Calculated properties

| crystal | symmetry | case | method | Sn Mössbauer shift δ (w.r.t. CaSnO3 or SnO2) [mm/s] | Sn Mössbauer ΔEQ [mm/s] | electric field gradient Vzz at Sn [×10²¹ V/m²] | Sn quadrupolar asymmetry parameter ηQ |
|---|---|---|---|---|---|---|---|
| ZrCoRuSn | F-43m | 119Sn Mössbauer spectrum | r2SCAN | 1.23 | -0.01 | 0.123 | 0.00 |
| Ag6AlSn | No. 123 | tin-119 Mössbauer spectra | r2SCAN | 2.08 | -0.16 | 1.90 | 0.00 |